Simulation summary

- SiSn (space group I213), (110) surface, 10.1 Å film, hydrogen-capped: PET-MAD-S 1.6 (machine-learned potential) E_surf with the bulk solid and H2 molecules as reference states 0.442 J m⁻²
- (1 1 0)-oriented SnGe3 surface (space group Pmm2), 10.6 Å film, hydrogen-capped: DFT (r2SCAN) E_surf with the bulk solid and H2 molecules as reference states 0.441 J m⁻²